According to DFT (r2SCAN), Ag2BeSiO4 in No. 122 has a density of 5.59 g/cm³, an energy above competing phases of 82 meV/atom and a cohesive energy of 5.04 eV/atom.
According to r2SCAN+rVV10, CsLi3Si4O10 in No. 12 has a density of 2.86 g/cm³, an energy above competing phases of 3 meV/atom and a cohesive energy of 5.82 eV/atom.
At the r2SCAN+rVV10 level, potassium bismuthate in No. 148 shows a density of 5.84 g/cm³, an energy above competing phases of -38 meV/atom and a cohesive energy of 3.72 eV/atom.
According to r2SCAN+rVV10, GeV2O7 in C2/m has a density of 4.45 g/cm³, an energy above competing phases of 116 meV/atom and a cohesive energy of 5.60 eV/atom.
At the DFT (r2SCAN) level, YRu2Si2 in No. 139 shows a density of 6.97 g/cm³, an energy above competing phases of -171 meV/atom, a cohesive energy of 6.18 eV/atom and a states at Fermi level of 0.42 per eV per atom.
According to DFT (r2SCAN), NaMgSc8N9 in No. 160 (spin-restricted) has a density of 3.75 g/cm³, a cohesive energy of 5.93 eV/atom and a states at Fermi level of 0.169 per eV per atom.
According to DFT (r2SCAN), Cd2Cr3IrS8 in No. 166 has a density of 5.09 g/cm³, an energy above competing phases of 14 meV/atom and a cohesive energy of 4.00 eV/atom.
According to DFT (r2SCAN), Ni3In2Sn in No. 187 has a density of 8.54 g/cm³, an energy above competing phases of -6 meV/atom, a cohesive energy of 3.91 eV/atom and a states at Fermi level of 0.56 per eV per atom.
At the DFT (r2SCAN) level, Cu2Mo4O13 in P-1 (no spin) shows a density of 4.51 g/cm³ and a cohesive energy of 5.35 eV/atom.
At the DFT (r2SCAN) level, SrIr4Al2Si2 in P4/nmm shows a density of 11.29 g/cm³, an energy above competing phases of 9 meV/atom, a cohesive energy of 6.19 eV/atom and a states at Fermi level of 0.20 per eV per atom.
At the DFT (r2SCAN) level, Rh4CdZnTe2 in No. 139 shows a density of 8.70 g/cm³, an energy above competing phases of 105 meV/atom, a cohesive energy of 3.85 eV/atom and a states at Fermi level of 0.73 per eV per atom.
At the DFT (r2SCAN) level, B37N35 in No. 6 shows a density of 2.19 g/cm³, an energy above competing phases of 62 meV/atom and a cohesive energy of 6.79 eV/atom.
At the DFT (r2SCAN) level, BaTa4O6 in No. 123 shows a density of 11.10 g/cm³, a cohesive energy of 7.30 eV/atom and a states at Fermi level of 0.173 per eV per atom.
According to DFT (r2SCAN), HgBeF4 in No. 31 has a density of 6.42 g/cm³, an energy above competing phases of 26 meV/atom and a cohesive energy of 3.83 eV/atom.
At the DFT (r2SCAN) level, La2SeS2 in No. 62 shows a density of 5.33 g/cm³, an energy above competing phases of -9 meV/atom and a cohesive energy of 5.73 eV/atom.
At the DFT (r2SCAN) level, Pr4Ru3Rh12Hg9B8 in No. 12 shows a density of 10.99 g/cm³, an energy above competing phases of 19 meV/atom and a states at Fermi level of 0.35 per eV per atom.
According to DFT (r2SCAN), Ca3Sc9O16 in No. 6 has a density of 4.00 g/cm³, an energy above competing phases of 32 meV/atom and a states at Fermi level of 0.09 per eV per atom.
According to r2SCAN+rVV10, Cu2Zn2Ge3I12 in No. 2 has a density of 5.14 g/cm³, an energy above competing phases of 10 meV/atom and a cohesive energy of 2.56 eV/atom.
At the r2SCAN+rVV10 level, Ba19Se21 in No. 12 shows a density of 4.96 g/cm³, an energy above competing phases of 22 meV/atom and a cohesive energy of 4.74 eV/atom.
According to vdW-DF-cx, CsSnP3 in No. 166 has a density of 3.74 g/cm³ and an energy above competing phases of 30 meV/atom.
At the DFT (r2SCAN) level, Fe2AlB2 MAB phase shows a density of 5.88 g/cm³ and a states at Fermi level of 0.13 per eV per atom.
According to DFT (r2SCAN), Mg5Zn14AlO(OH)20F19 in P1 has a density of 4.20 g/cm³, an energy above competing phases of 25 meV/atom and a cohesive energy of 3.99 eV/atom.
At the DFT (r2SCAN) level, Zr4Tl2C3 in No. 166 shows a density of 8.87 g/cm³, a cohesive energy of 6.27 eV/atom and a states at Fermi level of 0.294 per eV per atom.
According to DFT (r2SCAN), ZnNi2In2Rh2SnO12 in No. 146 has a density of 7.03 g/cm³, an energy above competing phases of 88 meV/atom, a cohesive energy of 4.54 eV/atom and a states at Fermi level of 0.40 per eV per atom.
According to DFT (r2SCAN), CaAu2HfO4 in No. 15 has a density of 9.17 g/cm³, an energy above competing phases of 97 meV/atom and a cohesive energy of 5.59 eV/atom.
According to r2SCAN+U, NiGeO3 in No. 148 has a density of 6.18 g/cm³ and an energy above competing phases of 25 meV/atom.
At the DFT (r2SCAN) level, RbZr6O12 in No. 148 shows a density of 4.82 g/cm³, an energy above competing phases of 144 meV/atom, a cohesive energy of 7.03 eV/atom and a states at Fermi level of 0.27 per eV per atom.
According to DFT (r2SCAN), Ni8PdPt3Ir4O32 in No. 47 has a density of 8.32 g/cm³, an energy above competing phases of 33 meV/atom, a cohesive energy of 4.53 eV/atom and a states at Fermi level of 0.31 per eV per atom.
At the DFT (r2SCAN) level, lanthanum orthotellurate in No. 4 shows a density of 5.98 g/cm³ and an energy above competing phases of 26 meV/atom.
At the DFT (r2SCAN) level, Cr4GaB4 in Pmmm shows a density of 6.42 g/cm³, an energy above competing phases of 61 meV/atom, a cohesive energy of 4.93 eV/atom and a states at Fermi level of 0.53 per eV per atom.
At the r2SCAN+rVV10 level, Cd19Te15Se4 in No. 143 shows a density of 5.62 g/cm³, an energy above competing phases of 36 meV/atom and a cohesive energy of 2.45 eV/atom.
According to DFT (PBEsol), KLa2Au4 in No. 139 has a density of 9.96 g/cm³, an energy above competing phases of 78 meV/atom and a states at Fermi level of 0.46 per eV per atom.